{"compound": "the gas-phase dissociative electron attachment e⁻ + TiF(NH3) → Ti(NH3) + F⁻", "method": "r2SCAN-D4//ωB97X-D3(BJ)", "remark": "not checked against measurements; a ground state's spin is unsure", "thermochemical reaction threshold ΔE(0 K) [eV]": 3.33}
{"compound": "Ni(CO)3⁻ + CO⁺ ion-pair channel of gas-phase Ni(CO)4 under electron impact", "method": "PBE0-D3(BJ)//ωB97X-D3(BJ)", "remark": "not checked against measurements", "thermochemical reaction threshold ΔE(0 K) [eV]": 13.91}
{"compound": "gas-phase reaction e + Mo(C2H4)(CO) → CO⁺ + Mo(C2H4) + 2e", "method": "ωB97M-V//ωB97X-D3(BJ)", "remark": "not checked against measurements; a ground state's spin is unsure", "thermochemical reaction threshold ΔE(0 K) [eV]": 15.30}
{"compound": "reaction GaO(OH)(g) + e⁻ → Ga(OH)(g) + O⁻(g)", "method": "B2GP-PLYP-D3(BJ)//ωB97X-D3(BJ)", "remark": "not checked against measurements", "thermochemical reaction threshold ΔE(0 K) [eV]": 1.90}
{"compound": "gas-phase dissociative electron attachment e⁻ + InMe(iPr) → InMe⁻ + iPr", "method": "ωB97M-V//ωB97X-D3(BJ)", "remark": "not checked against measurements", "thermochemical reaction threshold ΔE(0 K) [eV]": 0.60}
{"compound": "gas-phase dissociative electron attachment e⁻ + BMe(NMe2)2 → BMe(NMe2) + NMe2⁻", "method": "PBE0-D3(BJ)//ωB97X-D3(BJ)", "remark": "not checked against measurements", "thermochemical reaction threshold ΔE(0 K) [eV]": 4.05}
{"compound": "capture of a free electron by vapor-phase Mg(NH2)2 with dissociation to Mg(NH2)⁻ + NH2", "method": "B2GP-PLYP-D3(BJ)//ωB97X-D3(BJ)", "remark": "not checked against measurements", "thermochemical reaction threshold ΔE(0 K) [eV]": 2.59}
{"compound": "gas-phase dissociative electron attachment e⁻ + ScH(NHMe)2 → Sc(NHMe)2⁻ + H", "method": "ωB97M-V//ωB97X-D3(BJ)", "remark": "not checked against measurements", "thermochemical reaction threshold ΔE(0 K) [eV]": 2.60}